Computed values

Crystal & Symmetry & System & Method & Remark & Result \\
\hline
SnPb2CaTe2S2 & #10 & - & mBEEF & doubtful: the gap is so narrow that the bands may be inverted & effective mass of electrons 0.18 mₑ \\
MnPd10 & C2/m & - & DFT (PBEsol) & - & min. internuclear distance 2.692 Å \\
TaSr2RbO5 & #71 & (010) surface, slab thickness = 6.2 Å & r2SCAN meta-GGA & - & computed smallest valence-to-conduction band gap at the same k-point 2.737 eV \\
ordered Ga0.4Al0.6P & #160 & (11-20) surface, slab thickness = 5.8 Å & PET-OMAD-S (machine-learned potential) & - & surface formation energy 1.01 J m-2 \\